First-principles data

Si–C bond cleavage in the SiC or SiCO cluster model Si(OH)3-CH2SiH3 by F⁻ in aqueous solution, 3 further explicit waters, etchant at 1 mol/L, associative path / PBE0-D3(BJ)/SMD//B3LYP-D4 (remark: this method missed its lab check) / relative Gibbs energy of the pre-reactive complex (25 °C, separated reactants as zero) 8.3 kJ/mol / G_rel of the intermediate (adduct, 25 °C, separated reactants as reference) 47.3 kJ/mol / ΔG_TS2 relative to the free reactants (Si-C breaking with H transfer, T = 25 °C) 135.0 kJ/mol / Gibbs free energy of the product complex relative to the separated reactants at 25 °C -49.4 kJ/mol
HfCp(NMe2)3 adsorbed on a free sheet of graphene, coverage 0.77 per nm², intact / RPBE-D3//r2SCAN+rVV10 (remark: not checked against measurements) / adsorption energy (negative if bound) -0.68 eV
the reaction SiHI3* → SiI3* + H* on Si-terminated tetragonal MoSi2(112) / rev-vdW-DF2 (remark: this method missed its lab check; a pose with a barely broken bond is lower; further bonds break past the saddle) / activation energy (E_a) relative to the adsorbed reactant state 0.20 eV
isolated neutral Zn–Ga atom pair, lowest electronic state found, relative to the separate atoms / scalar-relativistic PBE0 (remark: not checked against measurements) / interaction energy at a separation of 0.6 Å 807.7 eV / interaction energy at a separation of 0.7 Å 469.0 eV / interaction energy at a separation of 0.8 Å 281.8 eV / interaction energy at a separation of 0.9 Å 171.5 eV / interaction energy at a separation of 1 Å 102.0 eV / interaction energy at a separation of 1.1 Å 62.45 eV
bridged organosilica glass (SiCOH) with 25% CH2 and 75% O bridges (simulated as Si32C16O48H32), reaction Si-C + NH3 → Si-NH2 + H-C of one molecule with one Si-C bond, at one 1.87 Å bond picked as typical, with the attacked Si bonded to 2 O and 2 C, and the leaving C to 2 H and 2 Si at angles of 109°, 110° and 111° to the bond / PBE0-D3(BJ) on r2SCAN+rVV10 geometries (remark: not checked against measurements; the glass is a bond-switching model) / energy of the unreacted molecule adjacent to the bond vs. the isolated molecule and guest-free glass -0.43 eV
bare Ru(0001), N atom (in C2H6N; bonded to 2 C, and to 2 Ru of the surface) of the adsorbed product of the step SiMe3(NMe2) → SiMe3* + NMe2*, coverage 0.99 per nm² / PBEsol ΔSCF on r2SCAN+rVV10 geometries (remark: its lab check passed, but had no case like this; the product may have lower forms) / nitrogen 1s electron binding energy below the Fermi level after calibration against a single experimental peak 398.63 eV
Al(CH3)3 adsorbed on Al/Ni-terminated NiAl(110) precovered with 1.2 iPr-amd per nm², 1.64 nm² cell, iPr-amd: N,N'-diisopropylacetamidinate / RPBE//rev-vdW-DF2 (remark: the same calculation in rev-vdW-DF2 missed its lab check on clean surfaces) / adsorption energy E_ads (negative = bound) 1.22 eV
amorphous InGaZnO4 of low density (4.75 g/cm³), In atom (bonded to 5 O at 2.05 to 2.39 Å), defect-free, quenched sample 7 / LAK on r2SCAN geometries (remark: such values missed their lab check, which had only other elements; a learned potential made the glass) / indium-115 quadrupolar coupling C_Q -160 MHz
amorphous oxide of In and Zn in the atomic ratio 1:3, O atom (neighbours Zn at 1.99 Å (which has 4 O), Zn at 2.06 Å (5 O), In at 2.12 Å (5 O), In at 2.18 Å (4 O); 3.13 Å from the defect) at an O vacancy (charge +1; the missing O was bonded to 1 In and 3 Zn; nearest metals In at 1.9 Å, Zn at 2.2 Å, Zn at 2.5 Å, Zn at 2.5 Å and In at 3.3 Å) / DFT-r2SCAN (remark: a learned potential made the glass; it may ionize in a larger cell; this form is never the stable one in HSE06) / integrated s spin density within the atom's PAW sphere 0.008 electrons / p component of the local spin magnetization in the PAW sphere 0.041 electrons
gaseous Ga(NEtMe)3, name: tris(ethylmethylamido)gallium / ωB97M-V//ωB97X-D3(BJ) / energy change of the cation on relaxation from the neutral geometry -0.43 eV
cubic zinc-blende Ga0.75Sc0.25N with 8.33% of the cations substituted by La, stress-free, one quasi-random Ga32Sc12La4N48 cell / r2SCAN+rVV10 / mean atomic charge of Ga from Bader analysis 1.61 e / mean atomic charge of Sc from Bader analysis 1.87 e / mean atomic charge of La from Bader analysis 1.82 e / mean atomic charge of N from Bader analysis -1.69 e
wurtzite GaN with Ge on 18.8% of the cation sites and compensating vacancies on 6.25% of the cation sites, stress-free, one quasi-random Ga36Ge9N48 cell, lowest unconstrained path found for polarization reversal in 48 formula units / HSE06 on r2SCAN+rVV10 geometries / computed band gap (at the transition state) 2.5 eV
homogeneous gas reaction in which Mo(CO)5 oxidatively adds CH3CH2I to afford Mo(C2H5)I(CO)5 / PBE0-D3(BJ)//ωB97X-D3(BJ) (remark: the same calculation in ωB97M-V missed its lab check on activation energies; backside and radical paths weren't searched) / activation enthalpy at 298 K relative to the separated reactants on the singlet surface 55.0 kJ/mol
gaseous Hf(CH2Ph)Cl3, name: (benzyl)trichlorohafnium / ωB97M-V without VV10//ωB97X-D3(BJ) (remark: not checked against measurements) / electronic contribution to the mean static polarizability 23.8 Å3
N dangling bond (backed by two Si) near the interface of Si3N4 on Si(001), 0.1 Å into the amorphous Si3N4 from interface 1, total charge +1, reaction: N-H → bare N + H in a nearby bond / DFT-r2SCAN (remark: one path at one site in one model; a carrier stays in the bands, so the reacting atoms have another charge; not checked against measurements) / activation energy of the forward reaction 2.36 eV / backward barrier 0.72 eV / reaction energy ΔE_r (E_FS − E_IS) 1.64 eV
stack of amorphous HfO2 on amorphous SiO2 (model 2), interface 1 / DFT-r2SCAN (remark: one small model of the interface; the same calculation in HSE06 missed its lab check) / VBM of a-HfO2 referenced to the VBM of a-SiO2 0.83 eV / height of the amorphous SiO2 conduction band edge above that of amorphous HfO2 1.09 eV
Al_6 on clean Ta-terminated θ-TaN(0001), lowest heaped or upright form / DFT-PBEsol / shortest intracluster Al–Al distance 2.56 angstrom / shortest interatomic distance to Ta in the surface 2.65 angstrom / Q_Bader of the cluster 0.32 e / net spin magnetization of the cluster by Hirshfeld partitioning 0.0 μ_B / binding energy of the cluster to the surface, relative to the free cluster in the same frozen geometry (positive if bound) 14.36 eV
the reaction Al(CH3CH(CH2)CH3)2Cl* → Al(CH3CH(CH2)CH3)Cl* + CH3CH(CH2)CH3* on Al-terminated Al3Ti(110) / RPBE//rev-vdW-DF2 (remark: the saddle has no imaginary mode on a rigid slab) / activation energy (E_a) relative to the adsorbed reactant state 0.09 eV / TS energy vs. gas-phase reactant 0.11 eV
gas-phase dissociative ionization e⁻ + Rh(hfac)(CO)2 → Rh(hfac)(CO)⁺ + CO + 2 e⁻, hfac: hexafluoroacetylacetonato / PBE0-D3(BJ)//ωB97X-D3(BJ) (remark: not checked against measurements) / thermochemical threshold E_th(0 K) 10.69 eV
gas-phase dissociative electron attachment e⁻ + SiHMe(OEt)2 → SiHMe(OEt)⁻ + OEt / B2GP-PLYP-D3(BJ)//ωB97X-D3(BJ) (remark: not checked against measurements; a structure keeps a stray imaginary mode) / thermochemical threshold E_th(0 K) 4.14 eV
gaseous Ta(iPr)Cl4, name: tetrachloro(isopropyl)tantalum / ωB97X-D3(BJ) / zero-point energy E_ZP 2.697 eV
gas-phase dissociative ionization e⁻ + Rh(allyl)(CO)3 → Rh(CO)3 + allyl⁺ + 2 e⁻ / B2GP-PLYP-D3(BJ)//ωB97X-D3(BJ) (remark: not checked against measurements) / thermochemical threshold E_th(0 K) 10.62 eV
one Mo atom on free-standing monolayer 1H-MoTe2 with one Mo vacancy / RPBE on r2SCAN+rVV10 geometries (remark: not checked against measurements; a trap on the path costs more to leave; leaving the opening costs more) / through-sheet diffusion barrier from where the atom lands 0.36 eV
bare TiN(100) surface, surface N atom (bonded to 5 Ti, and to Si of the adsorbate; 0.2 Å above the adsorbate-free surface's top heavy atom) beside intact adsorbed SiHCl3, coverage 0.86 per nm² / PBEsol ΔSCF on r2SCAN+rVV10 geometries (remark: its lab check passed, but had no case like this; at best metastable, as a reacted form is lower) / nitrogen 1s electron binding energy below the Fermi level after calibration against a single experimental peak 397.79 eV / ΔE_B(N 1s) relative to the substrate line 0.36 eV